At the r²SCAN+rVV10 level, YCuSb2 (space group P4/nmm) shows a density of 7.30 g/cm³, an energy above competing phases of -6 meV/atom, a cohesive energy of 4.23 eV/atom and a states at Fermi level of 0.30 per eV per atom.
At the r²SCAN level, ScAl2B6 (space group Pbam) shows a density of 3.35 g/cm³, an energy above competing phases of 18 meV/atom, a cohesive energy of 5.73 eV/atom and a states at Fermi level of 0.18 per eV per atom.
At the r²SCAN level, BiSr2KO5 (space group No. 71) shows a density of 5.46 g/cm³, an energy above competing phases of 7 meV/atom and a cohesive energy of 4.41 eV/atom.
According to r²SCAN, MoTi5N6 (space group No. 12) has a density of 6.07 g/cm³, an energy above competing phases of 34 meV/atom, a cohesive energy of 6.49 eV/atom and a states at Fermi level of 0.44 per eV per atom.
At the r²SCAN level, pyrochlore Lu2Ge2O7 (space group No. 227) shows a density of 8.53 g/cm³, an energy above competing phases of -41 meV/atom and a cohesive energy of 6.14 eV/atom.
According to r²SCAN, Sc2Au2Sn (space group P4/mbm) has a density of 9.83 g/cm³, a cohesive energy of 4.44 eV/atom and a states at Fermi level of 0.34 per eV per atom.
At the r²SCAN+rVV10 level, 1T-PtSe2 (space group No. 164) shows a density of 9.19 g/cm³, an energy above competing phases of -106 meV/atom, a cohesive energy of 4.25 eV/atom and a states at Fermi level of 0.08 per eV per atom. In the lab, it shows a density of 9.53 g/cm³.
At the r²SCAN level, Cu4PdTb (space group No. 187) shows a density of 9.48 g/cm³, an energy above competing phases of 32 meV/atom and a states at Fermi level of 0.50 per eV per atom.
At the r²SCAN+rVV10 level, BeCd3Se4 (space group No. 215) shows a density of 5.47 g/cm³, an energy above competing phases of 37 meV/atom and a cohesive energy of 3.07 eV/atom.
According to r²SCAN+U, MnMgF5 (space group No. 15) has a density of 3.41 g/cm³ and an energy above competing phases of 98 meV/atom.
According to r²SCANh, Nb10LiO18 (space group No. 14) has a density of 5.75 g/cm³ and an energy above competing phases of 36 meV/atom.
At the r²SCAN+rVV10 level, CuBr2 (space group C2/m) shows a density of 4.93 g/cm³, an energy above competing phases of -87 meV/atom and a cohesive energy of 2.79 eV/atom. Measurements on it find a density of 4.71 g/cm³ (293 K) and a cohesive energy of 2.27 eV per atom (heats of formation).